First-principles data

| compound | case | method | remark | result |
|---|---|---|---|---|
| tin–oxygen bond rupture by the combined action of HF and H₃O⁺ in water for the Sn(OH)₃–OSi(OH)₃ cluster representing tin silicate | via initial addition of the incoming ligand to the metal, 1 M etchant as a preformed complex, 3 added explicit waters | PBE0-D3(BJ)/SMD//B3LYP-D4 | this method missed its lab check; includes the metal's uptake of water; the metal may hold too few waters; forms with a further bridge, which can be much lower, were left out | ΔG(TS3, Sn–O cleavage) vs. separated reactants at 25 °C -11.0 kJ mol⁻¹ |
| α-quartz SiO₂(0001) (9.7 geminal silanols nm⁻²) | reaction O-H* + AlMe3 → O-AlMe2* + CH4 (first ligand exchange), in-plane supercell area 1.44 nm² | r2SCAN+rVV10 | this method missed its lab check on barriers | ΔE‡ (from the adsorbed state) 0.60 eV; E_TS relative to separated reactants -0.45 eV; reverse reaction barrier relative to the adsorbed product state 1.77 eV; E_a,overall incl. desorption (largest energy increase from any state to a later one) 0.60 eV |
| MoBr₄ adsorbed on the (110) facet of Mo₅Si₃ with Si as the terminating layer | - | RPBE//rev-vdW-DF2 | the same calculation in rev-vdW-DF2 missed its lab check; some starts fell apart, so it may be short-lived | adsorption energy, with more negative values meaning stronger binding -1.44 eV; formation energy E_f with respect to solid molybdenum and gaseous HBr and H₂ -2.48 eV |
| bare Mo(110) | band of the symmetric C-H stretch of CH3 bonded to O (one mode per cell) at the reacting site before the step OMe* → H2C=O* + H* (earlier: OMe is adsorbed alone), 1.1 nm² cell | r2SCAN+rVV10 | not checked against measurements | infrared band strength per cell for out-of-plane polarisation 18 km/mol |
| a-InGaZnO (In:Ga:Zn = 1:1:4) | O atom (bonded to 1 In, 1 Ga and 1 Zn; to 1 In, 1 Ga and 2 Zn without the defect; 3.85 Å from the defect) at interstitial H (charge +1; as a hydroxyl; nearest metals Zn at 2.4 Å, Ga at 2.4 Å, Zn at 2.6 Å, In at 2.7 Å and Ga at 2.8 Å) | LAK on r2SCAN geometries | such values missed their lab check; a learned potential made the glass; includes a lasting rearrangement of the glass | ¹⁷O quadrupolar coupling constant C_Q 4.87 MHz |
| 2D SnTe (monolayer, SnS prototype) | with +2% strain applied along zigzag at constant armchair lattice parameter, initialized polar and then relaxed | PBEsol with spin-orbit coupling | not checked against measurements; it has no polar well | E_VBM − E_vac (top-side vacuum, k at 0.80 of Γ→Y) -4.004 eV; conduction band minimum relative to the vacuum above (at 0.80 of the way from Γ to X) -3.654 eV |
| indium phosphide | defect pair of a substitutional oxygen impurity at the phosphorus site and a substitutional nitrogen impurity at the phosphorus site (O_P–N_P), charge -1, atom: N with 4 In at 2.20 to 2.34 Å, part of the defect | DFT-r2SCAN | - | net Bader charge on N in the ground state -1.25 e |
| H(ads) on TaSi₂(101̄2) (Si termination, N precoverage 7.9 nm⁻²) | slab cell with a surface area of 1.53 nm² | r2SCAN+rVV10//rev-vdW-DF2 | the same calculation in rev-vdW-DF2 missed its lab check on clean surfaces; the surface itself rearranges; the search may have missed a lower arrangement of the layer; may include a further rebuilding of the surface | formation energy relative to H₂(g) -1.32 eV; change in adsorption energy relative to the clean surface (positive = weaker binding) -0.86 eV |